Calculated properties

amorphous InGaZnO4 of low density (5.24 g/cm³), O atom (neighbours Ga at 1.79 Å (which has 4 O), Ga at 1.79 Å (4 O); 2.98 Å from the defect) at an O vacancy (charge +2; the missing O was bonded to 2 In and 2 Zn; nearest metals Zn at 2.3 Å, Zn at 3.1 Å, In at 3.1 Å and In at 3.2 Å); HSE06 ΔSCF on r2SCAN geometries (remark: not checked against measurements; a learned potential made the glass; without the cell's charged background, about 0.2 eV higher per unit of positive charge); O 1s BE shift vs. mean O BE of the defect-free film -0.55 eV